Computed values

1. monoclinic ZrO2 (P21/c), Bi on Zr's site, charge +1, atom: Zr with 7 O at 2.05 to 2.30 Å, 3.5 Å from the defect: HSE06 ΔSCF on r2SCAN geometries (remark: such values missed their lab check, which had only other elements) core-level Zr 3d binding-energy shift (relative to the perfect crystal) 0.23 eV